Computed values

Calculations on the neutral Li interstitial in tetragonal Cu<sub>4</sub>TiTe<sub>4</sub> (#121) (36-atom host supercell, chemical potentials taken from the elemental phases) with r2SCAN meta-GGA yield an energy of formation of -0.3 eV.

Calculations on orthorhombic Y<sub>3</sub>Sn<sub>7</sub>(100) (#65) (t<sub>film</sub> = 8.7 Å) with r2SCAN+rVV10 yield a surface energy σ of 0.9 J m⁻².